Computed values

Compound	Symmetry	Functional	Result
Pa2PN5	C2/c	r2SCAN	mean Bader basin volume (Pa) 16.5 Å³; mean Bader basin volume (P) 3.5 Å³; mean Bader basin volume (N) 14.5 Å³
Sc5PSe5	C2/m	r2SCAN	mean Bader basin volume (Sc) 10.9 Å³; mean Bader basin volume (P) 28.4 Å³; mean Bader basin volume (Se) 30.8 Å³
Sr3Cu4Zn4	Immm	r2SCAN	mean Bader basin volume (Sr) 19.9 Å³; mean Bader basin volume (Cu) 22.3 Å³; mean Bader basin volume (Zn) 21.4 Å³
RhZn2Al6	P-62m	r2SCAN	mean Bader basin volume (Rh) 30.5 Å³; mean Bader basin volume (Zn) 22.1 Å³; mean Bader basin volume (Al) 10.4 Å³
SrNiIn2	Cmcm	r2SCAN	mean Bader basin volume (Sr) 20.5 Å³; mean Bader basin volume (Ni) 20.0 Å³; mean Bader basin volume (In) 29.4 Å³
GaRuSbO6	P42nm	r2SCAN	mean Bader basin volume (Ga) 7.0 Å³; mean Bader basin volume (Ru) 10.7 Å³; mean Bader basin volume (Sb) 9.1 Å³; mean Bader basin volume (O) 11.7 Å³
Ba3Au3Zn2	Cmcm	r2SCAN	mean Bader basin volume (Ba) 29.4 Å³; mean Bader basin volume (Au) 34.8 Å³; mean Bader basin volume (Zn) 22.0 Å³
Cd2ZnCl6	C2/c	r2SCAN+rVV10	mean Bader basin volume (Cd) 16.1 Å³; mean Bader basin volume (Zn) 11.8 Å³; mean Bader basin volume (Cl) 29.9 Å³
VFe6Rh	P4/mmm	r2SCAN	mean Bader basin volume (V) 10.5 Å³; mean Bader basin volume (Fe) 12.0 Å³; mean Bader basin volume (Rh) 16.5 Å³
Hg3GaBr	C2	r2SCAN+rVV10	mean Bader basin volume (Hg) 28.2 Å³; mean Bader basin volume (Ga) 16.7 Å³; mean Bader basin volume (Br) 31.9 Å³
Y4Ru2Au	R-3m	r2SCAN	mean Bader basin volume (Y) 16.9 Å³; mean Bader basin volume (Ru) 33.3 Å³; mean Bader basin volume (Au) 26.8 Å³
Co3Ni	R-3m	r2SCAN	mean Bader basin volume (Co) 10.7 Å³; mean Bader basin volume (Ni) 10.8 Å³
Y2Pt2Sn	Cmmm	r2SCAN	mean Bader basin volume (Y) 15.4 Å³; mean Bader basin volume (Pt) 25.0 Å³; mean Bader basin volume (Sn) 31.9 Å³
Ca4Au3	R-3m	r2SCAN	mean Bader basin volume (Ca) 15.6 Å³; mean Bader basin volume (Au) 41.2 Å³
Ca5Pd6Ge6	Im-3m	r2SCAN	mean Bader basin volume (Ca) 13.9 Å³; mean Bader basin volume (Pd) 21.0 Å³; mean Bader basin volume (Ge) 23.8 Å³
C12H36Br2P4Tc	I-42m	r2SCAN+rVV10	mean Bader basin volume (Tc) 16.1 Å³; mean Bader basin volume (C) 12.1 Å³; mean Bader basin volume (P) 10.7 Å³; mean Bader basin volume (H) 6.5 Å³; mean Bader basin volume (Br) 37.2 Å³
Y-type hexaferrite BaZnFe6O11	-	r2SCAN+U	mean Bader basin volume (Ba) 22.6 Å³; mean Bader basin volume (Zn) 10.6 Å³; mean Bader basin volume (Fe) 7.8 Å³; mean Bader basin volume (O) 12.6 Å³
Na3TaSe2S2	Fmm2	r2SCAN+rVV10	mean Bader basin volume (Na) 10.1 Å³; mean Bader basin volume (Ta) 14.6 Å³; mean Bader basin volume (Se) 39.8 Å³; mean Bader basin volume (S) 33.9 Å³
RbBaSbSe4	P21/m	r2SCAN+rVV10	mean Bader basin volume (Rb) 29.3 Å³; mean Bader basin volume (Ba) 28.1 Å³; mean Bader basin volume (Sb) 21.5 Å³; mean Bader basin volume (Se) 40.6 Å³
TaNbAu	P21/m	r2SCAN	mean Bader basin volume (Ta) 17.3 Å³; mean Bader basin volume (Nb) 15.5 Å³; mean Bader basin volume (Au) 20.1 Å³
Sc4MgCo3	P4/mmm	r2SCAN	mean Bader basin volume (Sc) 12.2 Å³; mean Bader basin volume (Mg) 22.4 Å³; mean Bader basin volume (Co) 23.4 Å³
Nb5WMo6	Immm	r2SCAN	mean Bader basin volume (Nb) 14.8 Å³; mean Bader basin volume (W) 18.0 Å³; mean Bader basin volume (Mo) 17.7 Å³
Hf4GaC2Sb	P-6m2	r2SCAN	mean Bader basin volume (Hf) 13.6 Å³; mean Bader basin volume (Ga) 24.2 Å³; mean Bader basin volume (C) 14.3 Å³; mean Bader basin volume (Sb) 26.9 Å³
Ca3Ga3Al	C2/m	r2SCAN	mean Bader basin volume (Ca) 15.7 Å³; mean Bader basin volume (Ga) 34.5 Å³; mean Bader basin volume (Al) 18.7 Å³
Cs2PdBr2F4	I4/mmm	r2SCAN+rVV10	mean Bader basin volume (Cs) 34.2 Å³; mean Bader basin volume (Pd) 11.6 Å³; mean Bader basin volume (Br) 31.8 Å³; mean Bader basin volume (F) 15.2 Å³
V2Ir3Pt3	Pm	r2SCAN	mean Bader basin volume (V) 8.7 Å³; mean Bader basin volume (Ir) 15.9 Å³; mean Bader basin volume (Pt) 16.1 Å³
LiLaPdGe2	I-4m2	r2SCAN	mean Bader basin volume (Li) 3.4 Å³; mean Bader basin volume (La) 22.6 Å³; mean Bader basin volume (Pd) 22.7 Å³; mean Bader basin volume (Ge) 24.1 Å³
BaAuP	Cmcm	r2SCAN+rVV10	mean Bader basin volume (Ba) 26.5 Å³; mean Bader basin volume (Au) 27.7 Å³; mean Bader basin volume (P) 27.6 Å³
Ti3Si2	P4/mbm	r2SCAN	mean Bader basin volume (Ti) 11.6 Å³; mean Bader basin volume (Si) 20.4 Å³
NbO2Cl (niobium dioxide chloride)	Pnma	r2SCAN+rVV10	mean Bader basin volume (Nb) 9.4 Å³; mean Bader basin volume (O) 13.0 Å³; mean Bader basin volume (Cl) 28.1 Å³
RbKGe2Br6	C2/c	r2SCAN+rVV10	mean Bader basin volume (Rb) 29.3 Å³; mean Bader basin volume (K) 22.6 Å³; mean Bader basin volume (Ge) 23.3 Å³; mean Bader basin volume (Br) 40.5 Å³
La3Pt2Ga3	P-62m	r2SCAN	mean Bader basin volume (La) 21.8 Å³; mean Bader basin volume (Pt) 26.6 Å³; mean Bader basin volume (Ga) 24.7 Å³